Task: estimate the r2SCAN+rVV10 result for one NH3 molecule in densified amorphous SiO2 (at one cell's bottleneck, in a ring of 10 Si and 10 O atoms, centred 1.52 Å from the nearest atom of the undisturbed glass, closest contact H to O 1.79 Å, at the transition state) (remark: the glass is a bond-switching model; one of the path's saddles is unconfirmed, so the barrier may be too low; a lower path may be missing).
Answer: Bader charge q_mol of the molecule 0.04 e, largest bond distance within the molecule 1.024 angstrom, max. atomic displ. (host atoms) 0.90 angstrom and glass strain energy 2.63 eV

Q: What does r2SCAN+rVV10 give for one Cl2 molecule in organosilicate glass (SiCOH) with two methyl groups to three Si (modelled as Si27C18O45H54) (at one cell's bottleneck, centred 1.84 Å from the nearest atom of the undisturbed glass, closest contact Cl to H 2.53 Å, at the transition state) (remark: the glass is a bond-switching model; for the intact gas, which may also react with the glass; a lower path may be missing)?
A: The Bader charge q_mol of the molecule is -0.02 e, the intramolecular bond length is 1.978 angstrom, the max. atomic displ. (host atoms) is 1.58 angstrom and the glass strain energy is 0.52 eV.